Calculated properties

Within r2SCAN+rVV10, a neutral vacancy on the zinc sublattice in tetragonal Zr3PdZn2 in P4/mmm (24-atom cell) is found to have a density of electronic states g(E) within roughly 0.4 eV on either side of the Fermi level of 0.787 states/eV per atom.